Calculated properties

In experiments on MgH2 (P42/mnm), the density is 1.45 g/cm³ (tetragonal, 298 K) and the cohesive energy is 658.3 kJ/mol (enthalpy of atomisation at 298 K). At the DFT-r2SCAN level, α-magnesium hydride in P4_2/mnm, tetragonal shows a ρ of 1.45 g/cc, an energy relative to competing phases of -265 meV atom⁻¹ and a cohesive energy of the solid of 2.39 eV atom⁻¹.
At the DFT-r2SCAN level, RbRuO3 in Pm-3m shows a ρ of 6.40 g/cc, an energy relative to competing phases of 135 meV atom⁻¹ and a cohesive energy of the solid of 4.37 eV atom⁻¹.
According to DFT-PBEsol, Ca2Tb3Si3 (calcium terbium silicide) in P6_3/mcm, hexagonal has a ρ of 5.39 g/cc and a Fermi-level density of states of 0.56 per eV per atom.
Experiment gives VI2 (CdI2 type, P-3m1) a density of 5 g/cm³ (293 K, pyknometry). According to r²SCAN+U+rVV10, vanadium diiodide in Pnnm, orthorhombic has a ρ of 5.34 g/cc.
As measured, RbCoO2 (orthorhombic, Pbca) has a density of 4.46 g/cm³ (powder, directly measured, not X-ray density). At the r²SCAN+U level, RbCoO2 (rubidium cobalt oxide) in P2_1/c, monoclinic shows a ρ of 4.16 g/cc.
When Cs2TeI6 (Fm-3m) is measured, the density is 4.7 g/cm³ (cubic). According to DFT-r2SCAN, Cs2TeI6 in Fm-3m has a ρ of 4.55 g/cc, an energy relative to competing phases of -73 meV atom⁻¹ and a cohesive energy of the solid of 2.19 eV atom⁻¹.
According to DFT-r2SCAN, PbBiO4 (lead bismuth oxide) in Cmmm, orthorhombic has a ρ of 9.03 g/cc, a cohesive energy of the solid of 3.74 eV atom⁻¹ and a Fermi-level density of states of 0.22 per eV per atom.
According to DFT-r2SCAN, NaSrTc2O6 (sodium strontium technetium oxide) in I-42m, tetragonal has a ρ of 5.68 g/cc, an energy relative to competing phases of 3 meV atom⁻¹, a cohesive energy of the solid of 5.34 eV atom⁻¹ and a Fermi-level density of states of 0.44 per eV per atom.
According to DFT-r2SCAN, Y4Th3O12 in P1 has a ρ of 7.17 g/cc and a cohesive energy of the solid of 7.55 eV atom⁻¹.
At the DFT-r2SCAN level, NiV2Se4 (nickel vanadium selenide) in C2/m, monoclinic shows a ρ of 6.02 g/cc, an energy relative to competing phases of 15 meV atom⁻¹ and a Fermi-level density of states of 0.08 per eV per atom.
At the DFT-r2SCAN level, EuTa2W2C5 (europium tantalum tungsten carbide) in R-3m, rhombohedral shows a ρ of 13.43 g/cc, an energy relative to competing phases of 175 meV atom⁻¹, a cohesive energy of the solid of 7.42 eV atom⁻¹ and a Fermi-level density of states of 0.39 per eV per atom.
According to DFT-PBE, CrTiO3F in Cc, monoclinic has a ρ of 4.30 g/cc, an energy relative to competing phases of 24 meV atom⁻¹ and a cohesive energy of the solid of 5.97 eV atom⁻¹.
At the DFT-PBE level, LiZrSi (lithium zirconium silicide) in Pnma, orthorhombic shows a ρ of 4.32 g/cc, an energy relative to competing phases of 91 meV atom⁻¹, a cohesive energy of the solid of 4.66 eV atom⁻¹ and a Fermi-level density of states of 0.45 per eV per atom.
At the DFT-r2SCAN level, Ba2CoO3 (barium cobalt oxide) in P4/nmm, tetragonal shows a ρ of 6.18 g/cc and a cohesive energy of the solid of 5.11 eV atom⁻¹.
In experiments on Na2CO3 (C2/m), the density is 2.532 g/cm³ (at STP) and the cohesive energy is 2809.5 kJ/mol, or 4.8531 eV per atom (enthalpy of atomisation at 298 K). According to DFT-PBE, Na2CO3 in P63/mcm has a ρ of 2.59 g/cc, an energy relative to competing phases of 17 meV atom⁻¹ and a cohesive energy of the solid of 4.95 eV atom⁻¹.
At the DFT-r2SCAN level, RbFe2S3 (rubidium iron sulfide) in Cmcm, orthorhombic shows a ρ of 3.36 g/cc, an energy relative to competing phases of -41 meV atom⁻¹ and a cohesive energy of the solid of 4.09 eV atom⁻¹.